DFT results

Compound, Space group, System, Theory, Result
rhombohedral Sn₈Au₆Ba, R3̄, 197Au Mössbauer resonance, r2SCAN, Au quadrupole splitting 1.40 mm/s; main component Vzz of the EFG tensor at Au 13.0 ×10²¹ V/m²; EFG asymmetry parameter η at the Au site 0.29
orthorhombic Ga₃AuCa₂, Fmmm, 197Au Mössbauer resonance, r2SCAN, Au quadrupole splitting 4.35 mm/s; main component Vzz of the EFG tensor at Au 41.0 ×10²¹ V/m²; EFG asymmetry parameter η at the Au site 0.05
monoclinic Ir₂La₅Ge₅, C2/m, 193Ir Mössbauer resonance, r2SCAN, Ir quadrupole splitting 5.90 mm/s; main component Vzz of the EFG tensor at Ir 37.8 ×10²¹ V/m²; EFG asymmetry parameter η at the Ir site 0.27
hexagonal Zn₆AuAg, P6̄m2, 197Au Mössbauer resonance, r2SCAN, Au quadrupole splitting -0.36 mm/s; main component Vzz of the EFG tensor at Au -3.36 ×10²¹ V/m²; EFG asymmetry parameter η at the Au site 0.00
orthorhombic Ir₂ZrY₂, Immm, 193Ir Mössbauer resonance, r2SCAN, Ir quadrupole splitting 2.77 mm/s; main component Vzz of the EFG tensor at Ir 17.5 ×10²¹ V/m²; EFG asymmetry parameter η at the Ir site 0.39
BaAu2In5, C2/m, 197Au Mössbauer spectrum, r2SCAN, Au quadrupole splitting 0.67 mm/s; main component Vzz of the EFG tensor at Au 5.77 ×10²¹ V/m²; EFG asymmetry parameter η at the Au site 0.80
orthorhombic IrRhMg₄La₂, Amm2, 193Ir Mössbauer resonance, r2SCAN, Ir quadrupole splitting 4.70 mm/s; main component Vzz of the EFG tensor at Ir 27.4 ×10²¹ V/m²; EFG asymmetry parameter η at the Ir site 0.85
orthorhombic Pt₆Ir₂Rh, Fmmm, 193Ir Mössbauer resonance, r2SCAN, Ir quadrupole splitting -0.35 mm/s; main component Vzz of the EFG tensor at Ir -2.23 ×10²¹ V/m²; EFG asymmetry parameter η at the Ir site 0.35
monoclinic Au₅Ir₂La₄, P2/m, 193Ir Mössbauer resonance, r2SCAN, Ir quadrupole splitting 4.87 mm/s; main component Vzz of the EFG tensor at Ir 27.9 ×10²¹ V/m²; EFG asymmetry parameter η at the Ir site 0.91
tetragonal IrFeZr₄, I422, 193Ir Mössbauer resonance, r2SCAN, Ir quadrupole splitting -2.76 mm/s; main component Vzz of the EFG tensor at Ir -17.9 ×10²¹ V/m²; EFG asymmetry parameter η at the Ir site 0.00
ZrIrIn2, Cmcm, 193Ir Mössbauer spectrum, r2SCAN, Ir quadrupole splitting 2.85 mm/s; main component Vzz of the EFG tensor at Ir 18.4 ×10²¹ V/m²; EFG asymmetry parameter η at the Ir site 0.15
YAu2ZnAl2, P-3m1, 197Au Mössbauer spectrum, r2SCAN, Au quadrupole splitting 1.19 mm/s; main component Vzz of the EFG tensor at Au 11.2 ×10²¹ V/m²; EFG asymmetry parameter η at the Au site 0.00
orthorhombic Ir₂Mg₅Y, Immm, 193Ir Mössbauer resonance, r2SCAN, Ir quadrupole splitting -1.06 mm/s; main component Vzz of the EFG tensor at Ir -6.88 ×10²¹ V/m²; EFG asymmetry parameter η at the Ir site 0.06
monoclinic Pt₂IrCa₈, Cm, 193Ir Mössbauer resonance, r2SCAN, Ir quadrupole splitting -1.14 mm/s; main component Vzz of the EFG tensor at Ir -6.44 ×10²¹ V/m²; EFG asymmetry parameter η at the Ir site 0.97
orthorhombic Zn₂Au₂Y₂LaSi₄, Immm, 197Au Mössbauer resonance, r2SCAN, Au quadrupole splitting -1.24 mm/s; main component Vzz of the EFG tensor at Au -11.3 ×10²¹ V/m²; EFG asymmetry parameter η at the Au site 0.43
tetragonal Ga₂Ir₄MgSc, P4/mmm, 193Ir Mössbauer resonance, r2SCAN, Ir quadrupole splitting -0.21 mm/s